DFT results

[DFT (r2SCAN)] HfNb4Mo(0001) [P-3m1]: vacuum work function = 3.56 eV
[r2SCAN+rVV10] HfSnO3 [R-3]: formation energy from the elements = -2.75 eV per atom